DFT results

compound; space group; case; theory; remark; E_surf [J/m²]; experimental value
ScNb2MoC3H; R3m; (01-18) facet; PBEsol; -; 1.93; -
TiNb2C3; Immm; (103) facet; r2SCAN; -; 1.66; -
AlSb; Pbam; (010) facet; r2SCAN+rVV10; -; 0.59; -
NaSrCaGeN3; C2/m; (001) facet; r2SCAN; may be polar; 1.77; -
ScTiAu4; P4/mmm; (111) surface; r2SCAN; -; 1.39; -
Cd5OS4; I-4m2; (101) facet; r2SCAN; -; 0.56; -
SrCaTi2Pd4Sb4; I-4; (101) surface; r2SCAN; may be polar; 1.00; -
BaZn2N2; I4_1/amd; (001) facet; r2SCAN; -; 0.79; -
GaAl3As4; P-43m; (310) facet; r2SCAN; perhaps lowered by a distortion; 1.08; -
Ac2O3; C2/m; (10-1) surface; r2SCAN; -; 0.76; -
TbScSe2; C2/m; (31-1) facet; r2SCAN; -; 0.57; -
PdSnS4; R-3m; (0001) facet; r2SCAN+rVV10; -; 0.16; -
hcp Ag; -; (20-21) facet; r2SCAN; -; 0.98; Ag (Fm-3m): mean surface energy = 1.1 J/m² (solid-vapour, at the melting point)
Ca2PtInGaAs3; P3m1; (01-13) facet; r2SCAN+rVV10; -; 0.91; -
Na4AgAu; P4/mcc; (100) facet; r2SCAN; -; 0.40; -
Cs2AlTe2I; I-4m2; (110) facet; r2SCAN; -; 0.19; -
RhSnSbO6; P4_2nm; (210) facet; r2SCAN; may be polar; 1.66; -
Tc2GaAlGeSi; P4mm; (102) facet; r2SCAN; may be polar; 2.20; -
In2Sn; P-3m1; (01-12) facet; r2SCAN+rVV10; -; 0.52; -
NiSc6N4; I4/mmm; (114) facet, spin-paired calculation; r2SCAN; -; 1.53; -
LaB3O6; C2; (110) facet; r2SCAN; may be polar; 1.08; -
Na3W2O7; Cmc2_1; (100) facet; PBEsol; -; 0.39; -
CdIn2SnP4; I-42m; (102) facet; r2SCAN+rVV10; -; 0.85; -
NF3; P63mc; (10-13) surface; r2SCAN+rVV10; -; 0.09; -